Simulation summary

optB88-vdW//r2SCAN+rVV10 gives the reaction Ru(PhEt)(Et-chd) → Ru(PhEt)* + Et-chd (Ru(PhEt)(Et-chd) = (1-ethyl-1,4-cyclohexadiene)(ethylbenzene)ruthenium) at a full inhibitor layer of butylphosphonic acid (bound by BuPO3H2 + OH* → PC4H10O3* + H2O; 3.4 per nm²) on amorphous SiO2 with 4.1 OH/nm² (surface cell area 1.45 nm²) (remark: not checked against measurements; from a constrained structure, not a true saddle; one patch of a glass that a learned potential made; the constraint may raise the top; the slab has a lower form; the true top may be higher) a transition-state energy (relative to the separated reactants) of 3.08 eV, an activation barrier (from the adsorbed state) of 4.31 eV and a shift of the transition-state energy by the inhibitor (inhibited less uninhibited surface, each at its best site) of 3.10 eV. HSE06 predicts that OsSc3C4 (Immm) (r2SCAN-optimized geometry with lattice parameters a < b < c) has a product ρλ of resistivity and mean free path (constant mean free path, along a) of 28.9 ×10⁻¹⁶ Ω m², a product ρλ of resistivity and mean free path (constant mean free path, along b) of 8.99 ×10⁻¹⁶ Ω m², a product ρλ of resistivity and mean free path (constant mean free path, along c) of 108 ×10⁻¹⁶ Ω m² and a product ρλ of resistivity and mean free path (constant mean free path, from the conductivity's mean over directions) of 19.3 ×10⁻¹⁶ Ω m². HSE06 on r2SCAN geometries gives an O atom (bonded to 2 In and 1 Ga; to 3 In and 1 Ga without the defect; 1.79 Å from the defect) at an O vacancy (charge +2; the missing O was bonded to 1 In, 1 Ga and 2 Zn; nearest metals Zn at 2.1 Å, Zn at 2.2 Å, Ga at 2.2 Å, In at 2.3 Å and Ga at 2.9 Å) in InGaZnO4 quenched into the amorphous state at 3 K ps⁻¹ (remark: such values missed their lab check; a learned potential made the glass) a quadrupole coupling C_Q of ¹⁷O of 5.15 MHz. r2SCAN-D4//ωB97X-D3(BJ) gives gaseous HfMeCl (name: chloro(methyl)hafnium) an electronic energy of the triplet relative to the singlet of 0.22 eV. rev-vdW-DF2 gives SiClI2 adspecies on the Si termination of tetragonal MoSi2(112) a net Bader charge on the adsorbate of -0.37 e, a work function change on adsorption (one adsorbate per 1.24 nm²) of -0.07 eV and a highest harmonic wavenumber of the adsorbate of 470 cm-1. scalar-relativistic r2SCAN predicts that an isolated pair of neutral Au and Pb atoms (lowest electronic state found, classical scattering by the repulsive part of the potential, Pb striking Au at rest, by laboratory energy) (remark: not checked against measurements) has a nuclear stopping cross section (at 205 eV) of 636 eV Å², a nuclear stopping cross section (at 616 eV) of 1280 eV Å², a nuclear stopping cross section (at 2052 eV) of 2510 eV Å² and a nuclear stopping cross section (at 6156 eV) of 4340 eV Å². rev-vdW-DF2 predicts that isomerization of the cyclic adsorbate cyclo[CCCHCHCHCH]* to ring-opened CCHCHCHCHC* on Ru(0001) has a C-C distance in the transition state (breaking bond) of 2.00 Å, a magnitude of the transition state's imaginary frequency (rigid slab) of 383 cm-1, a net Bader charge on the adsorbate in the transition state of -0.69 e and a zero-point correction to the forward barrier of -0.09 eV. LAK on r2SCAN geometries gives an O atom (bonded to 3 In and 1 Zn; 2.87 Å from the defect) at interstitial H (charge +1; as a hydroxyl; nearest metals Zn at 2.2 Å, In at 2.5 Å, In at 2.5 Å, Zn at 2.7 Å and In at 2.8 Å) in amorphous ternary oxide containing indium and zinc in a mole ratio of 5 to 1 (remark: such values missed their lab check; a learned potential made the glass) a quadrupole coupling C_Q of ¹⁷O of -1.57 MHz. transition-state theory on rev-vdW-DF2//r2SCAN+rVV10 gives the reaction [I]* + HfCp(NMe2)3 → NMe2* + [I]Hf(C5H5)(NMe2)2 (HfCp(NMe2)3 = (cyclopentadienyl)tris(dimethylamido)hafnium) at a full inhibitor layer of iodoethane (bound by EtI → C2H5* + I*; 1.7 per nm²) on amorphous HfO2 with 6.7 OH per nm² (1.19 nm² cell, gas at 10 Pa) (remark: not checked against measurements; from a constrained structure, not a true saddle; one patch of a glass that a learned potential made; with estimated vibrations) a log10 of the rate constant of the reaction from the adsorbed state in s⁻¹ (250 °C) of -4.1. HSE06 predicts that substitutional Mn on the La site (Mn_La) in hexagonal La2O3 (P-3m1) (total magnetic moment 3 μB for q = +1 and 4 μB for q = 0, metastable configuration at q = 0) (remark: one charge is never the lowest (negative U); the host also self-traps holes; such barriers missed their lab check, and real ones can be far lower) has a Marcus capture barrier (hole capture at charge 0) of 0.00 eV. DD-RSH-CAM gives substitutional Cr on the Ga site (Cr_Ga) in zincblende GaSb (F-43m) (remark: an unsure finite-size correction; spin-orbit coupling matters here, and is left out; may be too deep; less sure for a partly filled d or f shell; a charge may not be stable; this method missed its lab check) a transition level above valence band (-1/-2) of 0.95 eV and a transition level below conduction band (-1/-2) of 0.07 eV. B2GP-PLYP-D3(BJ)//ωB97X-D3(BJ) gives the gas-phase dissociative electron attachment e⁻ + Ta(NtBu)Br2 → TaBr2⁻ + NtBu (remark: not checked against measurements; a ground state's spin is unsure) a thermochemical threshold energy at 0 K of 4.84 eV. ωB97M-V//ωB97X-D3(BJ) gives the gas-phase dissociative electron attachment e⁻ + SnCl2(OH)2 → SnCl(OH)2⁻ + Cl (remark: not checked against measurements) a thermochemical threshold energy at 0 K of 0.21 eV. r2SCAN gives interstitial Zn in Al7BN8 (Cm) (an ordered alloy) (remark: the guest may have taken a host atom's site) a distance from the Zn atom to its nearest neighbour, N (charge +1) of 1.92 Å. PBEsol on HSE06 geometries gives Cu on In's site in bixbyite In2O3 (Ia-3) (charge 0, spin 1, on the In site with 6 O at a mean 2.18 Å, about S6 symmetry, nucleus: In with 6 O at 2.14 to 2.23 Å, 6.36 Å from the atom with the most spin, mean of 6 alike) (remark: the isotropic part lacks core polarization) an isotropic ¹¹⁵In hyperfine coupling a of -1.35 MHz and an axial ¹¹⁵In hyperfine coupling b (A∥ = a + 2b) of 0.06 MHz. optB88-vdW//rev-vdW-DF2 predicts that SiHCH3* → CH3* + SiH* on the Si-terminated TiSi(210) surface (b < c < a) (remark: the same calculation in rev-vdW-DF2 missed its lab check) has an activation barrier from the adsorbed reactant of 1.24 eV.